HSE06 predicts that N on O's site next to Si on Ge's site in rutile GeO2 (P42/mnm) (remark: N_O–Si_Ge(+5) may not be converged; N_O–Si_Ge(+4) has rearranged away from the named sites) has a (4+/5+) CTL above the VBM of 0.35 eV and a (4+/5+) CTL below the CBM of 3.39 eV.